First-principles data

r2SCAN meta-GGA predicts that Rh2Mo5Ti3 [P4/mmm, No. 123] has a shear modulus G of 83 GPa and an elastic modulus of 221 GPa.

r2SCAN meta-GGA predicts that In4RaS7 [Pc, No. 7] has a shear modulus G of 11 GPa and an elastic modulus of 30 GPa.

r2SCAN meta-GGA gives Zn2NiTi [F-43m, No. 216] a shear modulus G of 54 GPa and an elastic modulus of 144 GPa.

r2SCAN meta-GGA gives ZrAl3MgN5 [R3m, No. 160] a shear modulus G of 116 GPa and an elastic modulus of 290 GPa.